| Crystal | Space group | Method | Volume [Å³/atom] |
|---|---|---|---|
| tetragonal La2Pt4GeP3 | P-4m2, #115 | r2SCAN | 18.3 |
| orthorhombic CsCoAmSe3 | Cmcm, #63 | r2SCAN+rVV10 | 29.8 |
| rhombohedral CaMgSc4S8 | R3m, #160 | r2SCAN | 22.9 |
| Ba3SrY2Sb2O12 | R3 | r2SCAN | 14.8 |